First-principles data

Within r²SCAN, NiHfSi in Pnma, No. 62 (r2SCAN-relaxed structure, b < a < c) is found to have an average carrier speed at the Fermi level of 2.91 ×10⁵ m/s.